With PET-OMAD-S (machine-learned potential), we obtain for CdGeN2 in R3m (+1% biaxial strain in the (0001) plane) a volume of 14 Å^3/atom. With PBEsol, we obtain for CuH2N in I-4, tetragonal (at p = 2 GPa) a volume of 9 Å^3/atom.